Calculated properties

We ran r2SCAN+rVV10 with HSE06 band edges on cubic YSb(100) on cubic PbS(100), lattice match 2 (remark: this method failed a lab check: a barrier's change between two metals on one substrate) and found that its hole barrier is 0.482 eV.
When cubic CeO₂(111) with a cubic Ge(111) overlayer is calculated with r2SCAN+rVV10 with HSE06 band edges, the valence offset (film less substrate) is 2.22 eV and the conduction offset (film less substrate) is -0.586 eV.
When I4/m Ba2CaWO6(110) on Fd-3m Si(100) is calculated with r2SCAN+rVV10 with HSE06 band edges, the valence offset (film less substrate) is -3.29 eV and the conduction offset (film less substrate) is -0.162 eV.
We ran r2SCAN+rVV10 on NiAl(110) on Ta-ended TaN(10−11) (tungsten carbide structure) and found that its work of separation is 3.53 J/m², its work of adhesion (at most twice the metal's surface energy) is 3.53 J/m², its contact angle is 40.0 degrees and its spacing is 2.31 Å.
We ran r2SCAN+rVV10 on monoclinic Li₃TaO₄(010) with a NaCl-type NdS(100) overlayer and found that its shortest distance across is 2.55 Å and its interface dipole is 0.282 eV.
When the In₀.₀₆₂₅Al₀.₉₃₇₅As₀.₆₂₅Sb₀.₃₇₅–InₓGa₁₋ₓAs (x = 0.5) heterointerface grown on InP(110) is calculated with HSE06+SOC, the electron barrier from the first layer into the second is -0.852 eV, the hole barrier from the first layer into the second is -0.0799 eV, the calculated first layer's gap is 1.58 eV and the calculated second layer's gap is 0.644 eV.
When a NiSi₃/Al₂O₃ gate stack is calculated with r2SCAN (remark: a learned potential made the glass), the work function of the parted electrode is 4.72 eV and the unrelaxed work of separation is 1.56 J/m².
We ran r2SCAN+rVV10 on tetragonal NaMgAs(001) with an orthorhombic Ca₂Sn(100) overlayer and found that its work of separation is 0.878 J/m², its shortest distance across is 2.93 Å and its interface dipole is 0.656 eV.
We ran r2SCAN+rVV10 on P63/m Ba4Ta2O9(0001) on P63/mmc CaIn2P2(0001) and found that its work of separation is 0.620 J/m², its shortest distance across is 2.13 Å and its interface dipole is -2.89 eV.
When orthorhombic SrV₂O₆(100) with a tetragonal WSi₂(001) overlayer is calculated with r2SCAN+rVV10 (remark: this method failed a lab check: work of separation), the work of separation is 0.837 J/m².
When hexagonal ZnO(112̄0) with an α-CdP₂(100) overlayer is calculated with r2SCAN+rVV10, the work of separation is 0.869 J/m², the shortest distance across is 2.35 Å and the interface dipole is -0.340 eV.
When orthorhombic SrCO₃(001) with an α-W(110) overlayer is calculated with r2SCAN+rVV10, the shortest distance across is 2.07 Å and the interface dipole is 3.22 eV.
We ran r2SCAN+rVV10 on monoclinic Nb₂O₅(100) with a trigonal PtSe₂(0001) overlayer, lattice match 2 (remark: this method failed a lab check: work of separation) and found that its work of separation is 0.325 J/m².
We ran r2SCAN with HSE06 band edges on the PtGe/BP(001) interface (remark: this method failed a lab check: a barrier's change between two contacts on one III–V crystal; this method failed a lab check: a barrier's change between two nitrides or other such compounds on Si or Ge) and found that its electron barrier is 1.25 eV and its hole barrier is 0.695 eV.
When Ti(0001) on Ti₂N(111) is calculated with r2SCAN+rVV10, the work of separation is 3.91 J/m², the work of adhesion (at most twice the metal's surface energy) is 3.91 J/m², the contact angle is 51.3 degrees and the spacing is 1.24 Å.
We ran r2SCAN+rVV10 on cubic TaN(100) with a monoclinic NbTe₂(201̄) overlayer and found that its work of separation is 1.46 J/m², its shortest distance across is 2.82 Å and its contact potential is 1.97 eV.